First-principles data

r2SCAN run on MnRhIrGa (space group F-43m) finished: reflectance (450 nm) = 50 %, reflectance (550 nm) = 51 %, reflectance (633 nm) = 49 %, reflectance (650 nm) = 50 %
r²SCAN+rVV10 run on Cu2Te3 (space group C2/m) finished: reflectance (450 nm) = 55 %, reflectance (550 nm) = 62 %, reflectance (633 nm) = 65 %, reflectance (650 nm) = 66 %
r2SCAN run on AgGaAl2 (space group R-3m) finished: reflectance (450 nm) = 80 %, reflectance (550 nm) = 79 %, reflectance (633 nm) = 77 %, reflectance (650 nm) = 77 %
r2SCAN run on LuNiAl2 (space group Cmcm) finished: reflectance (450 nm) = 55 %, reflectance (550 nm) = 53 %, reflectance (633 nm) = 57 %, reflectance (650 nm) = 58 %
r2SCAN run on Ba3Pt4In2 (space group C2/m) finished: reflectance (450 nm) = 45 %, reflectance (550 nm) = 43 %, reflectance (633 nm) = 45 %, reflectance (650 nm) = 45 %
r2SCAN run on YMgPt2Ga2 (space group P-3m1) finished: reflectance (450 nm) = 35 %, reflectance (550 nm) = 53 %, reflectance (633 nm) = 61 %, reflectance (650 nm) = 63 %
r2SCAN run on LiBa2AlGe2 (space group Ibam) finished: reflectance (450 nm) = 49 %, reflectance (550 nm) = 46 %, reflectance (633 nm) = 46 %, reflectance (650 nm) = 46 %
r2SCAN run on La2AgAu4Ge3 (space group P-4m2) finished: reflectance (450 nm) = 50 %, reflectance (550 nm) = 55 %, reflectance (633 nm) = 56 %, reflectance (650 nm) = 56 %
r2SCAN run on CuAuZn4 (space group C2/m) finished: reflectance (450 nm) = 70 %, reflectance (550 nm) = 76 %, reflectance (633 nm) = 77 %, reflectance (650 nm) = 77 %
r2SCAN run on MgNi4Al3 (space group R-3m) finished: reflectance (450 nm) = 49 %, reflectance (550 nm) = 39 %, reflectance (633 nm) = 42 %, reflectance (650 nm) = 44 %
r²SCAN+rVV10 run on BaCaNi (space group P2_1/m) finished: reflectance (450 nm) = 53 %, reflectance (550 nm) = 47 %, reflectance (633 nm) = 53 %, reflectance (650 nm) = 54 %
r²SCAN+rVV10 run on Y5CTe5 (space group C2/m) finished: reflectance (450 nm) = 33 %, reflectance (550 nm) = 31 %, reflectance (633 nm) = 32 %, reflectance (650 nm) = 32 %
r2SCAN run on SrMg9Ga3 (space group C2/m) finished: reflectance (450 nm) = 77 %, reflectance (550 nm) = 77 %, reflectance (633 nm) = 78 %, reflectance (650 nm) = 78 %
r2SCAN run on TiRh5Ga4 (space group P4/mmm) finished: reflectance (450 nm) = 47 %, reflectance (550 nm) = 50 %, reflectance (633 nm) = 48 %, reflectance (650 nm) = 48 %
r2SCAN run on Pd4Au5Ga (space group C2/m) finished: reflectance (450 nm) = 52 %, reflectance (550 nm) = 59 %, reflectance (633 nm) = 63 %, reflectance (650 nm) = 63 %
r2SCAN run on YTi2Ir3 (space group P4/mmm) finished: reflectance (450 nm) = 49 %, reflectance (550 nm) = 55 %, reflectance (633 nm) = 58 %, reflectance (650 nm) = 58 %
r2SCAN run on Zr4IrCu (space group P4/mmm) finished: reflectance (450 nm) = 58 %, reflectance (550 nm) = 58 %, reflectance (633 nm) = 57 %, reflectance (650 nm) = 56 %
r2SCAN run on Ca2LaNi4Al2 (space group C2/m) finished: reflectance (450 nm) = 55 %, reflectance (550 nm) = 55 %, reflectance (633 nm) = 57 %, reflectance (650 nm) = 58 %
r2SCAN run on SrAu2Al (space group Pnma) finished: reflectance (450 nm) = 59 %, reflectance (550 nm) = 62 %, reflectance (633 nm) = 63 %, reflectance (650 nm) = 63 %
r2SCAN run on MgInAl2 (space group P4mm) finished: reflectance (450 nm) = 91 %, reflectance (550 nm) = 90 %, reflectance (633 nm) = 90 %, reflectance (650 nm) = 89 %
r2SCAN run on TaNi2P (space group Pnma) finished: reflectance (450 nm) = 52 %, reflectance (550 nm) = 53 %, reflectance (633 nm) = 53 %, reflectance (650 nm) = 53 %
r2SCAN run on Ca5B3N6 (space group Im-3m) finished: reflectance (450 nm) = 11 %, reflectance (550 nm) = 9 %, reflectance (633 nm) = 8 %, reflectance (650 nm) = 7 %
r2SCAN run on SrGaF6 (space group R-3m) finished: reflectance (450 nm) = 2 %, reflectance (550 nm) = 2 %, reflectance (633 nm) = 14 %, reflectance (650 nm) = 18 %
r2SCAN run on LiTa3B8 (space group P6/mmm) finished: reflectance (450 nm) = 50 %, reflectance (550 nm) = 49 %, reflectance (633 nm) = 54 %, reflectance (650 nm) = 57 %